Calculated properties

rutile tin(IV) oxide | r2SCAN+rVV10 | net magnetic moment μ: 0.00 μ_B/atom
Sc₅Te₃ (scandium telluride) in P6₃/mcm, #193 | DFT-r2SCAN | shear elastic modulus: 31 GPa | Young's modulus of elasticity: 81 GPa